B2GP-PLYP-D3(BJ)//ωB97X-D3(BJ) gives the splitting of a free VOCl3 molecule into neutral VCl3 and O fragments (remark: not checked against measurements) a bond dissociation energy at 0 K of 6.52 eV.

r2SCAN-D4//ωB97X-D3(BJ) predicts that the splitting of a free InCl2Br molecule into neutral InCl2 and Br fragments (remark: not checked against measurements) has a bond dissociation energy at 0 K of 3.15 eV.

B2GP-PLYP-D3(BJ)//ωB97X-D3(BJ) gives the gas-phase dissociation SbO2F → SbO2 + F (remark: not checked against measurements) a bond dissociation energy at 0 K of 3.75 eV.

ωB97M-V//ωB97X-D3(BJ) gives the gas-phase dissociation TiCp → Ti + Cp (remark: not checked against measurements; a ground state's spin is unsure) a bond dissociation energy at 0 K of 3.38 eV.

ωB97M-V//ωB97X-D3(BJ) gives the splitting of a free IrF(CO) molecule into neutral Ir(CO) and F fragments (remark: not checked against measurements) a bond dissociation energy at 0 K of 4.24 eV.

PBE0-D3(BJ)//ωB97X-D3(BJ) predicts that the gas-phase dissociation WO(NMe2) → WO + NMe2 (remark: not checked against measurements; a ground state's spin is unsure) has a bond dissociation energy at 0 K of 3.71 eV.

CCSD(T)//ωB97X-D3(BJ) predicts that the gas-phase dissociation GaH(OMe)2 → Ga(OMe)2 + H (remark: not checked against measurements) has a bond dissociation energy at 0 K of 3.46 eV.

CCSD(T)//ωB97X-D3(BJ) gives Y(SiH3)3 → Y(SiH3)2 + SiH3 (gas phase) (remark: not checked against measurements) a bond dissociation energy at 0 K of 2.51 eV.

ωB97M-V//ωB97X-D3(BJ) gives the splitting of a free HCNH molecule into neutral HNC and H fragments (parent molecule: iminomethyl radical) (remark: not checked against measurements) a bond dissociation energy at 0 K of 1.31 eV.

ωB97M-V//ωB97X-D3(BJ) gives Ge(SiCl3)Cl3 → GeCl3 + SiCl3 (gas phase) (remark: not checked against measurements) a bond dissociation energy at 0 K of 2.93 eV.

ωB97M-V//ωB97X-D3(BJ) predicts that the Mg–I bond in gas-phase MgI (remark: not checked against measurements) has a bond dissociation energy at 0 K of 1.68 eV.

r2SCAN-D4//ωB97X-D3(BJ) gives the gas-phase dissociation C2H3Cl → CH2CCl + H (parent molecule: chloroethylene) (remark: not checked against measurements) a bond dissociation energy at 0 K of 4.36 eV.

r2SCAN-D4//ωB97X-D3(BJ) gives the gas-phase dissociation MoOCl(NMe2) → MoOCl + NMe2 (remark: not checked against measurements; a ground state's spin is unsure) a bond dissociation energy at 0 K of 3.25 eV.

r2SCAN-D4//ωB97X-D3(BJ) predicts that the loss of one V atom from V(NH2) to give NH2 in the gas phase (remark: not checked against measurements; a ground state's spin is unsure) has a bond dissociation energy at 0 K of 3.96 eV.

CCSD(T)//ωB97X-D3(BJ) gives the splitting of a free IrH2Cl2 molecule into neutral IrH2Cl and Cl fragments (remark: not checked against measurements) a bond dissociation energy at 0 K of 3.34 eV.

PBE0-D3(BJ)//ωB97X-D3(BJ) gives the Si–Cl bond in gas-phase SiCl (remark: not checked against measurements) a bond dissociation energy at 0 K of 4.42 eV.

r2SCAN-D4//ωB97X-D3(BJ) predicts that the gas-phase dissociation tBuSH → (CH3)2CSH + CH3 (parent molecule: tert-butanethiol) (remark: not checked against measurements) has a bond dissociation energy at 0 K of 3.07 eV.

CCSD(T)//ωB97X-D3(BJ) gives the gas-phase dissociation Ru(O)H → RuO + H (remark: not checked against measurements; some of this molecule's thresholds have a large triples correction) a bond dissociation energy at 0 K of 2.78 eV.

ωB97M-V//ωB97X-D3(BJ) gives the gas-phase dissociation WOCl3 → WOCl2 + Cl (remark: not checked against measurements; a ground state's spin is unsure) a bond dissociation energy at 0 K of 3.74 eV.

B2GP-PLYP-D3(BJ)//ωB97X-D3(BJ) predicts that the splitting of a free WH2Cl molecule into neutral WH2 and Cl fragments (remark: not checked against measurements) has a bond dissociation energy at 0 K of 4.53 eV.

CCSD(T)//ωB97X-D3(BJ) predicts that the splitting of a free WF2Cl3 molecule into neutral WF2Cl2 and Cl fragments (remark: not checked against measurements) has a bond dissociation energy at 0 K of 3.33 eV.

PBE0-D3(BJ)//ωB97X-D3(BJ) predicts that the gas-phase dissociation SnMe(OH)2 → SnMe(OH) + OH (remark: not checked against measurements) has a bond dissociation energy at 0 K of 2.40 eV.

B2GP-PLYP-D3(BJ)//ωB97X-D3(BJ) predicts that Ni(C2H4)(CO)3 → Ni(CO)3 + C2H4 (gas phase) (remark: not checked against measurements) has a bond dissociation energy at 0 K of 1.11 eV.

CCSD(T)//ωB97X-D3(BJ) predicts that the gas-phase dissociation TiCl3(SMe) → TiCl2(SMe) + Cl (remark: not checked against measurements; some of this molecule's thresholds have a large triples correction) has a bond dissociation energy at 0 K of 4.20 eV.

ωB97M-V//ωB97X-D3(BJ) gives the gas-phase dissociation ZnEt(OH) → ZnEt + OH (remark: not checked against measurements) a bond dissociation energy at 0 K of 4.32 eV.

ωB97M-V//ωB97X-D3(BJ) gives the gas-phase dissociation AlMe(tBu) → AlMe + tBu (remark: not checked against measurements) a bond dissociation energy at 0 K of 1.20 eV.

CCSD(T)//ωB97X-D3(BJ) gives the gas-phase dissociation AlMe(NHtBu) → AlMe + NHtBu (remark: not checked against measurements) a bond dissociation energy at 0 K of 2.70 eV.

PBE0-D3(BJ)//ωB97X-D3(BJ) gives the splitting of a free SO(OH)2 molecule into neutral SO2(OH) and H fragments (parent molecule: sulfurous acid) (remark: not checked against measurements) a bond dissociation energy at 0 K of 3.54 eV.

PBE0-D3(BJ)//ωB97X-D3(BJ) predicts that the gas-phase dissociation AsOCl → AsCl + O (remark: not checked against measurements) has a bond dissociation energy at 0 K of 4.98 eV.

B2GP-PLYP-D3(BJ)//ωB97X-D3(BJ) predicts that the gas-phase dissociation GaMe(OSiMe3) → GaMe + OSiMe3 (remark: not checked against measurements) has a bond dissociation energy at 0 K of 3.24 eV.

B2GP-PLYP-D3(BJ)//ωB97X-D3(BJ) gives the gas-phase dissociation HfF4(OMe2) → HfF4 + Me2O (remark: not checked against measurements) a bond dissociation energy at 0 K of 0.98 eV.

CCSD(T)//ωB97X-D3(BJ) gives the gas-phase dissociation SiHMeCl → SiHCl + CH3 (remark: not checked against measurements) a bond dissociation energy at 0 K of 2.41 eV.